Q: What does HSE06 give for a neutral I_{Br} center in a sheet of AcFBrI (36-atom cell, from the pure elements)?
A: The defect formation energy is 0.58 eV.

Task: estimate the r²SCAN result for a Hf_{Ta} center in Al2Ru3Ta (space group P4/mmm) (1 in 4).
Answer: a-axis length 3.077 Å, c 9.032 Å, avg. dopant–NN distance (8 neighbors) 2.695 Å and relative change in mean atomic volume 0.555 %

Q: What does vdW-DF-C09 give for NiPdCoFe(1 1 0) surface (space group P4mm) (5.4 Å film) (remark: doubtful: it includes the strain energy of another functional's geometry)?
A: The surface energy is 2.66 J/m^2.

Task: estimate the HSE06 result for a neutral Te_{i} center in manganese ditelluride (MnTe2) (space group Cmcm) (24-atom cell, Mn-rich) (remark: doubtful: it includes the strain energy of another functional's geometry).
Answer: defect formation energy 3.14 eV

Q: What does PBEsol give for Ni8Co4Fe (space group C2/m)?
A: The average DOS within approximately ±0.4 eV of the Fermi level is 1.140 states/eV per atom, the spin polarization near the Fermi level is -62.22 %, the Hill shear modulus is 117.8 GPa, the polycrystalline Young's modulus (Hill) is 302.3 GPa, the maximum site-projected spin moment is 2.643 μ_B and the Poisson's ratio (Hill) is 0.283.

Task: estimate the HSE06 result for the (11-20) surface of HfTiAsP (space group P-3m1) (7.2 Å film).
Answer: calculated band-gap energy 0.00 eV

Task: estimate the PBEsol result for double perovskite lanthanum zinc titanate(0 1 0) surface (5.6 Å film).
Answer: surface energy 1.01 J/m^2

Q: What does r²SCAN give for Pd2P (space group Fm-3m)?
A: The E_form is -0.44 eV/atom.

Q: What does PBEsol give for N substituting for O (6-fold site) in Ca4O3F2 (space group C2/m) (1 in 9)?
A: The substitution energy E_sub is 5.63 eV.

Q: What does r²SCAN give for AlZr4As(1 0 1) surface (space group P4/mcc) (8.4 Å film)?
A: The surface energy is 1.83 J/m^2.

Q: What does PBEsol give for a Cu_{Ag} center in Ag2Pd4La (space group I4/mmm) (1 in 8)?
A: The average DOS within approximately ±0.4 eV of the Fermi level is 0.406 states/eV per atom.

Q: What does LDA give for a Cl_{Te} center (site 1 of 2) in La4AsTe3 (space group I4/mmm) (16.7% Cl)?
A: The average DOS within approximately ±0.4 eV of the Fermi level is 0.692 states/eV per atom.

Task: estimate the BEEF-vdW result for Ga3Pd2RhSc3(10-10) surface (space group P-62m) (19.0 Å film).
Answer: average DOS within approximately ±0.2 eV of the Fermi level 0.670 states/eV per atom

Task: estimate the MACE-MPA-0+D3(BJ) (machine-learned potential) result for a neutral Y_{i} center in ScLuY2O6 (space group P-6m2) (30-atom cell, from the pure elements).
Answer: defect formation energy 2.50 eV

Task: estimate the HSE06 result for the (11-20) surface of Ba2MgAu6Al (space group R-3m) (10.3 Å film) (remark: doubtful: it includes the strain energy of another functional's geometry).
Answer: surface energy 0.64 J/m^2

Q: What does HSE06 give for Cd substituting for Zr in rock-salt ZrC (space group Fm-3m) (25% Cd)?
A: The average DOS within approximately ±0.4 eV of the Fermi level is 0.241 states/eV per atom.

Task: estimate the HSE06 result for a film, in (100) orientation, of Al8W3 (about 13 Å thick ({320} on the underlying tetragonal axes), with Co for the outermost Al).
Answer: average DOS within approximately ±0.2 eV of the Fermi level 0.152 states/eV per atom, spin polarization near the Fermi level -4.33 % and maximum site-projected spin moment 1.819 μ_B

Task: estimate the r²SCAN-L result for a Ge_{Si} center in B20 nickel monosilicide (1 in 16).
Answer: average DOS within approximately ±0.4 eV of the Fermi level 0.359 states/eV per atom

Q: What does PBEsol give for IrCo3Rh4Mn4Si4 (space group P-43m)?
A: The average DOS within approximately ±0.4 eV of the Fermi level is 0.463 states/eV per atom, the spin polarization near the Fermi level is 12.23 %, the maximum site-projected spin moment is 3.378 μ_B and the energy relative to the composition-weighted average of MnRhCoSi and MnRhIrSi in their F-43m forms is 0.628 meV per atom.

Q: What does PBEsol give for a neutral Sn_{i} center in SnSi13 (space group Imm2) (28-atom cell, Si-rich)?
A: The defect formation energy is 2.40 eV.

Task: estimate the PBEsol result for the (001) surface of Mg2GeO4 (space group Fddd) (10.8 Å film).
Answer: CBM depth below vacuum 3.86 eV

Task: estimate the BEEF-vdW result for In2IrLa(0 1 0) surface (space group Cmcm) (5.1 Å film).
Answer: workfunction 3.16 eV

Q: What does rMS-RPBEl give for a Fe_{Cu} center (site 1 of 3) in Cu4Ca3 (space group R-3) (1 in 16) (remark: doubtful: it includes the strain energy of another functional's geometry)?
A: The substitution energy E_sub is 1.33 eV.

Q: What does AM05 give for Nb5V2CN6 (space group P3m1) (remark: doubtful: it includes the strain energy of another functional's geometry)?
A: The E_form is -1.24 eV/atom.

Q: What does HSE06 give for the (311) surface of VRh3 (space group Pm-3m) (6.8 Å film)?
A: The average DOS within approximately ±0.2 eV of the Fermi level is 0.618 states/eV per atom.

Q: What does PBEsol give for Mn4TaHf3(1 1 0) surface (space group P4/mmm) (4.4 Å film)?
A: The surface energy is 2.33 J/m^2.

Q: What does r²SCAN+D3(BJ)-ATM give for a Sr_{Ac} center in ScAcO3 (space group Imma) (1 in 8) (remark: doubtful: the moment doesn't fit the electron count, so bands are partly filled on this k-mesh)?
A: The net spin magnetic moment per cell is 0.839 μ_B and the maximum site-projected spin moment is 0.063 μ_B.

Q: What does r²SCAN give for the (010) surface of Sr2Bi2O2Se3 (space group C2/m) (4.1 Å film)?
A: The surface energy is 0.43 J/m^2.

Task: estimate the LDA result for LiRbTeCl6 (space group P312).
Answer: calculated largest gap near EF 3.003 eV and calculated HOMO-LUMO energy gap ΔEHL 3.003 eV

Task: estimate the HSE06 result for In4AuAg3O8 (space group R-3m).
Answer: electron effective mass 0.44 m0

Task: estimate the HSE06 result for the (010) surface of SrCaAuAl (space group Amm2) (4.4 Å film) (remark: doubtful).
Answer: average DOS within approximately ±0.2 eV of the Fermi level 0.549 states/eV per atom

Task: estimate the GAM result for the (101) surface of Zr2Sn (space group I4/mmm) (13.8 Å film).
Answer: average DOS within approximately ±0.2 eV of the Fermi level 0.848 states/eV per atom